| Crystal | Symmetry | Functional | Result |
|---|---|---|---|
| orthorhombic Ba-Ni-Sn compound BaNiSn₂ | Cmmm, no. 65 | r2SCAN | interband contribution to ε2 at 3 eV 9.0; interband contribution to ε2 at 5 eV 6.7 |
| orthorhombic metallic rhodium | Cmcm, no. 63 | r2SCAN | interband contribution to ε2 at 3 eV 18; interband contribution to ε2 at 5 eV 5.0 |
| monoclinic thallium copper scandium sulfide TlCuScS₃ | P2₁/m, no. 11 | r2SCAN | interband contribution to ε2 at 3 eV 4.5; interband contribution to ε2 at 5 eV 9.8 |
| orthorhombic indium antimonide In₃Sb | Pmmm, no. 47 | r²SCAN+rVV10 | interband contribution to ε2 at 3 eV 9.1; interband contribution to ε2 at 5 eV 1.9 |
| orthorhombic La-Ag-Zn compound La₂AgZn | Pmm2, no. 25 | r2SCAN | interband contribution to ε2 at 0.5 eV 92; interband contribution to ε2 at 0.75 eV 50; interband contribution to ε2 at 1 eV 36; interband contribution to ε2 at 1.25 eV 27; interband contribution to ε2 at 1.5 eV 25; interband contribution to ε2 at 2 eV 18 |
| hexagonal magnesium rhodium boride MgRh₃B₂ | P6/mmm, no. 191 | r2SCAN | interband contribution to ε2 at 0.5 eV 27; interband contribution to ε2 at 0.75 eV 26; interband contribution to ε2 at 1 eV 26; interband contribution to ε2 at 1.25 eV 15; interband contribution to ε2 at 1.5 eV 21; interband contribution to ε2 at 2 eV 19 |
| tetragonal copper gold aluminum selenide Cu₂AuAlSe₄ | I4̄2m, no. 121 | r2SCAN | interband contribution to ε2 at 0.5 eV 44; interband contribution to ε2 at 0.75 eV 22; interband contribution to ε2 at 1 eV 11; interband contribution to ε2 at 1.25 eV 5.2; interband contribution to ε2 at 1.5 eV 2.1; interband contribution to ε2 at 2 eV 0.56 |
| tetragonal La-Zn-Al compound LaZn₂Al₂ | I4/mmm, no. 139 | r2SCAN | interband contribution to ε2 at 3 eV 17; interband contribution to ε2 at 5 eV 7.6 |
| Ba2Ir3AgSn4 | P-4m2 | r2SCAN | interband contribution to ε2 at 0.5 eV 84; interband contribution to ε2 at 0.75 eV 48; interband contribution to ε2 at 1 eV 31; interband contribution to ε2 at 1.25 eV 25; interband contribution to ε2 at 1.5 eV 17; interband contribution to ε2 at 2 eV 12 |
| monoclinic scandium gallium oxide Sc₄Ga₂O | P2₁/m, no. 11 | r2SCAN | interband contribution to ε2 at 0.5 eV 37; interband contribution to ε2 at 0.75 eV 33; interband contribution to ε2 at 1 eV 36; interband contribution to ε2 at 1.25 eV 30; interband contribution to ε2 at 1.5 eV 25; interband contribution to ε2 at 2 eV 14 |
| monoclinic Au-In-Sn compound Au₃In₂Sn₂ | C2/m, no. 12 | r2SCAN | interband contribution to ε2 at 0.5 eV 84; interband contribution to ε2 at 0.75 eV 67; interband contribution to ε2 at 1 eV 50; interband contribution to ε2 at 1.25 eV 32; interband contribution to ε2 at 1.5 eV 26; interband contribution to ε2 at 2 eV 25 |
| tetragonal copper scandium selenide CuSc₅Se₄ | I4/m, no. 87 | r2SCAN | interband contribution to ε2 at 3 eV 5.2; interband contribution to ε2 at 5 eV 7.9 |
| hexagonal Mn-Pt compound MnPt₃ | P6₃/mmc, no. 194 | r2SCAN | interband contribution to ε2 at 0.5 eV 69; interband contribution to ε2 at 0.75 eV 42; interband contribution to ε2 at 1 eV 40; interband contribution to ε2 at 1.25 eV 38; interband contribution to ε2 at 1.5 eV 26; interband contribution to ε2 at 2 eV 19 |
| orthorhombic tantalum silicide Ta₅Si | Cmmm, no. 65 | r2SCAN | interband contribution to ε2 at 3 eV 15; interband contribution to ε2 at 5 eV 16 |
| hexagonal Ba-Rh-Al compound BaRhAl₉ | P6₃/mmc, no. 194 | r2SCAN | interband contribution to ε2 at 0.5 eV 55; interband contribution to ε2 at 0.75 eV 50; interband contribution to ε2 at 1 eV 52; interband contribution to ε2 at 1.25 eV 53; interband contribution to ε2 at 1.5 eV 37; interband contribution to ε2 at 2 eV 32 |
| AgGa3 | Pm-3m | r2SCAN | interband contribution to ε2 at 3 eV 7.0; interband contribution to ε2 at 5 eV 2.4 |
| tetragonal Ca-Ni-Zn compound CaNi₂Zn₉ | I4₁/amd, no. 141 | r2SCAN | interband contribution to ε2 at 0.5 eV 146; interband contribution to ε2 at 0.75 eV 70; interband contribution to ε2 at 1 eV 36; interband contribution to ε2 at 1.25 eV 26; interband contribution to ε2 at 1.5 eV 24; interband contribution to ε2 at 2 eV 21 |
| orthorhombic yttrium monosilicide | Pnma, no. 62 | r2SCAN | interband contribution to ε2 at 0.5 eV 13; interband contribution to ε2 at 0.75 eV 24; interband contribution to ε2 at 1 eV 22; interband contribution to ε2 at 1.25 eV 15; interband contribution to ε2 at 1.5 eV 14; interband contribution to ε2 at 2 eV 13 |
| orthorhombic Nb-V-Au compound Nb₆VAu | Cmmm, no. 65 | r2SCAN | interband contribution to ε2 at 0.5 eV 145; interband contribution to ε2 at 0.75 eV 94; interband contribution to ε2 at 1 eV 80; interband contribution to ε2 at 1.25 eV 51; interband contribution to ε2 at 1.5 eV 38; interband contribution to ε2 at 2 eV 25 |
| Rh6CuIn5 | Cmmm | r2SCAN | interband contribution to ε2 at 3 eV 11; interband contribution to ε2 at 5 eV 6.5 |
| orthorhombic Nd-Au-In compound NdAu₂In₄ | Pnma, no. 62 | r2SCAN | interband contribution to ε2 at 3 eV 17; interband contribution to ε2 at 5 eV 4.5 |
| tetragonal silver bromide Ag₃Br₄ | I4₁/amd, no. 141 | r²SCAN+rVV10 | interband contribution to ε2 at 0.5 eV 2.7; interband contribution to ε2 at 0.75 eV 2.8; interband contribution to ε2 at 1 eV 6.7; interband contribution to ε2 at 1.25 eV 2.9; interband contribution to ε2 at 1.5 eV 1.5; interband contribution to ε2 at 2 eV 1.2 |
| tetragonal calcium cobalt iridium boride CaCoIrB₂ | I4̄m2, no. 119 | r2SCAN | interband contribution to ε2 at 3 eV 6.9; interband contribution to ε2 at 5 eV 6.3 |
| tetragonal palladium zinc antimonide Pd₉Zn₂Sb | P4/mmm, no. 123 | r2SCAN | interband contribution to ε2 at 0.5 eV 68; interband contribution to ε2 at 0.75 eV 56; interband contribution to ε2 at 1 eV 42; interband contribution to ε2 at 1.25 eV 35; interband contribution to ε2 at 1.5 eV 37; interband contribution to ε2 at 2 eV 23 |
| YbCuBi | P63mc | r2SCAN | interband contribution to ε2 at 3 eV 18; interband contribution to ε2 at 5 eV 10 |
| tetragonal Ti-Nb-Rh compound TiNb₂Rh₉ | P4/mmm, no. 123 | r2SCAN | interband contribution to ε2 at 0.5 eV 20; interband contribution to ε2 at 0.75 eV 31; interband contribution to ε2 at 1 eV 54; interband contribution to ε2 at 1.25 eV 36; interband contribution to ε2 at 1.5 eV 40; interband contribution to ε2 at 2 eV 43 |
| MgIn4Sn4 | I4/mmm | r2SCAN | interband contribution to ε2 at 0.5 eV 246; interband contribution to ε2 at 0.75 eV 126; interband contribution to ε2 at 1 eV 80; interband contribution to ε2 at 1.25 eV 54; interband contribution to ε2 at 1.5 eV 36; interband contribution to ε2 at 2 eV 23 |
| tetragonal zirconium tungsten ruthenium boride Zr₂WRu₅B₂ | P4/mbm, no. 127 | r2SCAN | interband contribution to ε2 at 0.5 eV 6.4; interband contribution to ε2 at 0.75 eV 8.3; interband contribution to ε2 at 1 eV 13; interband contribution to ε2 at 1.25 eV 20; interband contribution to ε2 at 1.5 eV 29; interband contribution to ε2 at 2 eV 35 |
| AgAl4 | I4/mmm | r2SCAN | interband contribution to ε2 at 0.5 eV 132; interband contribution to ε2 at 0.75 eV 101; interband contribution to ε2 at 1 eV 61; interband contribution to ε2 at 1.25 eV 36; interband contribution to ε2 at 1.5 eV 36; interband contribution to ε2 at 2 eV 32 |
| Co2Al | Cmmm | r2SCAN | interband contribution to ε2 at 3 eV 11; interband contribution to ε2 at 5 eV 6.7 |
| monoclinic nickel bismuth telluride Ni₂Bi₃Te | C2/m, no. 12 | r2SCAN | interband contribution to ε2 at 0.5 eV 80; interband contribution to ε2 at 0.75 eV 56; interband contribution to ε2 at 1 eV 39; interband contribution to ε2 at 1.25 eV 32; interband contribution to ε2 at 1.5 eV 31; interband contribution to ε2 at 2 eV 24 |
| Cu5ZnAl2 | I41/amd | r2SCAN | interband contribution to ε2 at 0.5 eV 12; interband contribution to ε2 at 0.75 eV 3.7; interband contribution to ε2 at 1 eV 1.8; interband contribution to ε2 at 1.25 eV 1.1; interband contribution to ε2 at 1.5 eV 0.83; interband contribution to ε2 at 2 eV 1.6 |